DFT results

| Crystal | Symmetry | Case | expt. | Method | Remark | Result |
|---|---|---|---|---|---|---|
| Mg1 Pt5 Zn4 | No. 123 | - | - | WC | - | N(E) within ~0.2 eV of E_F 0.209 states/eV per atom |
| Al2 Mo3 Ti3 | No. 155 | (101̄0)-oriented surface, film thickness 10.2 Å | - | r2SCAN+SOC | doubtful: it includes the strain energy of another functional's geometry | surface energy 2.32 J/m^2 |
| Cu2 O2 S1 Sb2 Se1 | No. 99 | - | - | DFT-HSE06 | - | theoretical band gap E_g 0.85 eV |
| Ge6 Nb2 Ta1 | No. 21 | - | - | DFT-r2SCAN | - | N(E) within ~0.2 eV of E_F 0.389 states/eV per atom |
| W3MoSe4Te4 | Pm | - | - | rev-vdW-DF2 | - | formation enthalpy -0.29 eV per atom |
| Fe1 Sc1 Zr2 | No. 99 | neutral zirconium-on-iron antisite defect, cell size N_atoms = 32 | - | HISS | - | N(E) within ~0.4 eV of E_F 0.615 states/eV per atom; spin polarization near the Fermi level 4.17 %; net spin magnetisation per cell 7.786 μ_B; maximum spin magnetic moment on a single atom 2.683 μ_B |
| K1 Rb1 Se5 | No. 8 | - | - | HISS | - | theoretical band gap E_g 1.97 eV |
| Ag2 Na1 S6 Tl3 | No. 12 | - | - | DFT-r2SCAN | - | volume 21.3 Å³/atom |
| Au1 In1 Ni1 Sn1 | No. 12 | (010)-oriented surface, film thickness 10.3 Å | - | r2SCAN+rVV10 | - | work function φ 4.62 eV |
| MnFe2PtNi4 | Amm2 | - | - | r2SCAN+rVV10 | - | theoretical band gap E_g 0.00 eV |
| C5 Hf3 Ti2 | No. 12 | substitutional silver on the titanium site, 1 in every 6 substituted | - | DFT-HSE06 | - | N(E) within ~0.4 eV of E_F 0.160 states/eV per atom |
| Ag1 F6 Ru1 | No. 163 | - | - | optB88-vdW | - | maximum spin magnetic moment on a single atom 1.906 μ_B |
| In2 La2 Se5 Te1 Zn2 | No. 6 | - | - | MACE-MPA-0 (machine-learned potential) | - | transverse sound velocity v_t of the polycrystalline aggregate 1.573 km/s; θ_D^el 163.0 K |
| C1 Ge1 V2 | No. 160 | (112̄0)-oriented surface, film thickness 4.4 Å | bulk C1 Ge1 V2 (MAX phase, P63/mmc): band gap 0 eV (a metal, no gap) | DFT-PBEsol | - | theoretical band gap E_g 0.00 eV |
| Br3 Fr1 Rb2 | No. 164 | neutral vacancy on the bromine sublattice (next to 3 Fr and 3 Rb), supercell size: 24 atoms, reference: pure elements | - | DFT-PBEsol | - | E_f 3.97 eV |
| ZrTiMo2C4 | C2/m | (010) surface, 6.2 Å film | - | DFT (LDA) | - | N(E) within ~0.2 eV of E_F 0.551 states/eV per atom |